Simulation summary

Compound  Symmetry  Case  observed  Theory  Remark  Result
BAlAsBi  P3m1, No. 156  -  -  PBE+D4  -  formation energy 0.2 eV/atom
Al<sub>2</sub>GaInS<sub>6</sub>  R3, No. 146  -  -  GGA-PBEsol  -  formation energy -0.8 eV/atom
L10 CuNi  -  -  -  RPBE  -  mean Fermi velocity 2.711 10⁵ m/s
ordered Ga<sub>0.5</sub>Al<sub>0.5</sub>As  P-4m2, No. 115  -  -  GFN1-xTB (tight binding)  -  shear modulus (Hill average) 28.42 GPa; Young's modulus (Hill average) 74.01 GPa
ordered Si<sub>2.5</sub>Ge<sub>0.5</sub>N<sub>4</sub>  Pm, No. 6  ε<sub>biax</sub> = +3% in the (001) plane  -  GGA-PBE  -  lattice constant a 7.948 Å; lattice constant b 3.044 Å; lattice constant c 7.676 Å; density 3.394 g/cm³; mean distance to the nearest neighbour 1.761 Å; shortest distance from Si to its first shell of neighbours 1.727 Å
α-B  R-3m  +3.6% shear strain between [1-100] and [0001]  -  GGA-PBEsol  without LO-TO splitting  highest zone-center phonon frequency 1196 cm-1
stannite AZTS  -  -  -  GGA-PBE  -  volume 24 Å³/atom
Mg2Co3Ni3C2  P-4m2  -  -  LDA  doubtful: it includes the strain energy of another functional's geometry  formation energy -0.1 eV/atom
B2 CoAl  Pm-3m  -  a = 2.857 Å (CsCl type), density = 6.07 g/cm³ (pycnometric)  GGA-PBE  -  lattice constant a 2.851 Å; density 6.155 g/cm³; mean distance to the nearest neighbour 2.469 Å
AlIn<sub>2</sub>N<sub>3</sub>  Immm, No. 71  -  -  GGA-PBEsol  -  volume 11 Å³/atom
V<sub>3</sub>TiO<sub>8</sub>  Cm, No. 8  ε<sub>biax</sub> = -3.6% in the (001) plane  -  r²SCAN  -  longest distance from V to its first shell of neighbours 2.072 Å; strain normal to the (001) plane 4.611 %
Pb<sub>3</sub>S<sub>2</sub>Se  I4/mmm, No. 139  -  -  LDA  -  elastic constant C44 20.86 GPa; Poisson's ratio (Hill average) 0.261; longitudinal speed of sound in a polycrystal 3.637 km/s; transverse speed of sound in a polycrystal 2.068 km/s; elastic Debye temperature 232.9 K
Al<sub>4</sub>Co<sub>2</sub>RhRu  Pmm2, No. 25  uniaxial [001] strain of +1.5%  -  GGA-PBEsol  -  volume 12 Å³/atom
W3Mo5N8  C2/m  -  -  GGA-PBE  doubtful: the cells may differ in a second way, such as a distortion that only some of them made, so their differences needn't come from the stated change  density of states within about 0.4 eV of the Fermi level 0.444 states/eV per atom; energy relative to the Cm order 10.68 meV/atom
Mo<sub>2</sub>Nb<sub>2</sub>S<sub>5</sub>Se<sub>3</sub>  P3m1, No. 156  -  -  GGA-PBE  doubtful  density of states within about 0.4 eV of the Fermi level 0.374 states/eV per atom
ScAuCl<sub>4</sub>  C2/m, No. 12  -  -  GLLB-SC  -  calculated smallest direct gap 3.178 eV
Al<sub>6</sub>PAs<sub>5</sub>  Cm, No. 8  -  -  PET-MAD-S 1.6 (machine-learned potential)  -  bulk modulus 70 GPa
ZrHfBa<sub>2</sub>O<sub>6</sub>  P4/mmm, No. 123  -  -  r²SCAN  -  elastic constant C33 329.1 GPa; elastic constant C44 94.81 GPa
In<sub>2</sub>Ni<sub>3</sub>Ag  P-6m2, No. 187  -  -  RPBE  -  volume 18 Å³/atom
Cu<sub>4</sub>Pt  Immm, No. 71  -  -  WC  doubtful: it includes the strain energy of another functional's geometry  formation energy -0.1 eV/atom
ordered In<sub>0.5</sub>Ga<sub>0.5</sub>As  Pmn2<sub>1</sub>, No. 31  using the InGaP<sub>2</sub> cell parameters  -  r²SCAN  -  mean electron effective mass 0.06 m_e
purple plague (AuAl<sub>2</sub>)  -  -  -  r²SCAN  -  density of states within about 0.2 eV of the Fermi level 0.292 states/eV per atom; mean Fermi velocity 11.20 10⁵ m/s
ScInCu<sub>2</sub>O<sub>4</sub>  P-3m1, No. 164  -  -  MACE-MPA-0 (machine-learned potential)  -  bulk modulus 123 GPa
MoTiS<sub>4</sub>  -  freestanding sheet  -  GGA-PBEsol  -  lattice constant a 3.186 Å; lattice constant b 5.614 Å; mean distance to the nearest neighbour 2.393 Å; height between the outermost atoms 3.070 Å